| Crystal | Space group | System | Method | Remark | Result |
|---|---|---|---|---|---|
| zinc telluride | - | zinc vacancy defect complexed with an aluminum dopant on a zinc site, charge -1, Cs symmetry, atom: the defect's Al, with 4 Te as neighbours | r2SCAN meta-GGA | - | single-atom (Einstein) wavenumber (stiffest axis, with all other atoms held) 308 cm-1; single-atom (Einstein) wavenumber (middle axis, with all other atoms held) 274 cm-1; single-atom (Einstein) wavenumber (softest axis, with all other atoms held) 272 cm-1 |
| gallium arsenide | - | silicon dopant on a gallium site complexed with a magnesium dopant on a gallium site, charge 0, Cs symmetry, atom: the defect's Si, with 4 As as neighbours | r2SCAN meta-GGA | - | single-atom (Einstein) wavenumber (stiffest axis, with all other atoms held) 357 cm-1; single-atom (Einstein) wavenumber (middle axis, with all other atoms held) 343 cm-1; single-atom (Einstein) wavenumber (softest axis, with all other atoms held) 335 cm-1 |
| carbon | No. 227 | substitutional sulfur complexed with substitutional sulfur, charge 0, C2h but nearly D3d symmetry, atom: one of the defect's two S, with 1 S and 3 C as neighbours | r2SCAN meta-GGA | - | single-atom (Einstein) wavenumber (stiffest axis, with all other atoms held) 1010 cm-1; single-atom (Einstein) wavenumber (middle axis, with all other atoms held) 494 cm-1; single-atom (Einstein) wavenumber (softest axis, with all other atoms held) 473 cm-1 |
| 4H-silicon carbide | - | gallium dopant on a silicon site complexed with a carbon-on-silicon antisite defect, 4H polytype, charge 0, Cs symmetry, atom: the defect's C, with 4 C as neighbours | r2SCAN meta-GGA | - | single-atom (Einstein) wavenumber (stiffest axis, with all other atoms held) 727 cm-1; single-atom (Einstein) wavenumber (middle axis, with all other atoms held) 671 cm-1; single-atom (Einstein) wavenumber (softest axis, with all other atoms held) 623 cm-1 |
| silicon | - | interstitial chromium atom complexed with substitutional aluminum, charge 0, C3v symmetry, atom: the defect's Al, with 4 Si and 1 Cr as neighbours | HSE06 at r2SCAN's lattice | - | single-atom (Einstein) wavenumber (stiffest axis, with all other atoms held, 64-site cell, one k-point) 444 cm-1 |
| zircon-type hafnium silicate | - | silicon-on-hafnium antisite defect complexed with a lanthanum dopant on a hafnium site, charge -2, C1 symmetry, atom: the defect's Si, with 3 O as neighbours | r2SCAN meta-GGA | - | single-atom (Einstein) wavenumber (stiffest axis, with all other atoms held) 497 cm-1; single-atom (Einstein) wavenumber (middle axis, with all other atoms held) 405 cm-1; single-atom (Einstein) wavenumber (softest axis, with all other atoms held) 376 cm-1 |
| gallium nitride | - | interstitial fluorine atom complexed with an interstitial fluorine atom, charge -2, Cs symmetry, atom: one of the defect's two F, with 3 Ga as neighbours | r2SCAN meta-GGA | - | single-atom (Einstein) wavenumber (stiffest axis, with all other atoms held) 503 cm-1; single-atom (Einstein) wavenumber (middle axis, with all other atoms held) 368 cm-1; single-atom (Einstein) wavenumber (softest axis, with all other atoms held) 310 cm-1 |
| hexagonal lanthanum oxide | - | oxygen self-interstitial complexed with an yttrium dopant on a lanthanum site, charge +2, at a 4-fold site of O, C1 symmetry, atom: one of the defect's two O, with 1 O and 5 La as neighbours | r2SCAN meta-GGA | the structure may be metastable in r2SCAN | single-atom (Einstein) wavenumber (stiffest axis, with all other atoms held) 676 cm-1; single-atom (Einstein) wavenumber (middle axis, with all other atoms held) 296 cm-1; single-atom (Einstein) wavenumber (softest axis, with all other atoms held) 240 cm-1 |